{"compound": "GaAgPt3Ge", "space_group": "P-6m2", "method": "r²SCAN", "crystallographic density Dx [g cm⁻³]": 12.89, "E_coh per atom [eV atom⁻¹]": 4.80, "total DOS at the Fermi energy [per eV per atom]": 0.232}